DFT results

zinc-blende boron monophosphide, substitutional rhenium on the boron site / HSE06 / dNN(Re–P) at q = +1 2.18 Å / off-centre displacement of the Re atom at charge +1 0.12 Å / dNN(Re–P) at q = 0 2.17 Å / off-centre displacement of the Re atom at charge 0 0.03 Å
cubic Al3GaP4 (P-43m), substitutional rhenium on the gallium site, ordered alloy / r2SCAN / dNN(Re–P) at q = +2 2.32 Å / off-centre displacement of the Re atom at charge +2 0.01 Å / dNN(Re–P) at q = +1 2.33 Å / off-centre displacement of the Re atom at charge +1 0.01 Å / dNN(Re–P) at q = 0 2.33 Å / off-centre displacement of the Re atom at charge 0 0.00 Å